First-principles data

## amorphous In-Ga-Zn-O (In:Ga:Zn = 2:1:2), 11 O atoms (those within 4 Å of the defect) at an O vacancy (charge 0; the missing O was bonded to 1 In and 3 Zn; nearest metals Zn at 1.5 Å, Zn at 1.6 Å, In at 2.0 Å, Zn at 3.1 Å and Ga at 3.6 Å)
DFT (r2SCAN) results
remark: not checked against measurements; a learned potential made the glass
mean initial-state O 1s binding-energy shift (relative to the same atoms without the defect): -0.16 eV